Within r2SCAN, L12 AuAg₃ is found to have a bulk modulus of 115 GPa.
Within PBE, Ge₃Si₁₁ [Imm2] (+3% uniaxial strain along [100], other dimensions held) is found to have a calculated smallest direct gap of 0.279 eV.
alpha-quartz-type AlPO₄ (+1.6% biaxial strain in the (0001) plane, other dimensions held) was studied in PBEsol, where its energy relative to the unstrained cell equals 0.716 meV/atom and its mean in-plane stress, positive in tension equals 0.967 GPa.
Within PBEsol, Cu₂InAlO₄ [R-3m] is found to have a formation energy of -1.6 eV per atom.
Ge₄S₇Se [P3m1] was studied in PBE+D3(BJ), where its density equals 4.170 g/cm³, its mean distance to the nearest neighbour equals 2.429 Å, its lattice constant a equals 3.431 Å, its lattice constant c equals 23.19 Å and its mean distance from the Ge site to its 6 nearest neighbours equals 2.434 Å.
Within PBE, ZrTiO₄ [P-4m2] is found to have a volume of 11 Å³ per atom.
In the lab, Al (phase not stated) shows a Debye temperature of 428 K (low temperature limit). hcp Al [P63/mmc] was studied in LDA, where its elastic Debye temperature equals 372.9 K.
HfZrTi2Si8 [Amm2] (+2% biaxial strain in the (001) plane) was studied in r2SCAN, where its longest distance from Ti to its first shell of neighbours equals 2.792 Å and its strain normal to the (001) plane equals -1.440 %.
Within EAM (force field), PtPdAu₂ [P2/m] (-0.75% uniaxial strain along [100]) is found to have a volume of 16 Å³ per atom.
Within r2SCAN, HfZr₅N₆ [P-6m2] (+1% biaxial strain in the (10-10) plane) is found to have a density of states within about 0.4 eV of the Fermi level of 0.272 states/eV per atom, an energy relative to the unstrained cell of 4.139 meV/atom and a mean in-plane stress, positive in tension of 5.620 GPa.
InBi [R-3m] was studied in PBEsol (remark: doubtful), where its mean Fermi velocity equals 11.64 10⁵ m/s.
CoCuAl₂ [P4mm] was studied in r2SCAN, where its calculated band gap equals 0.0 eV.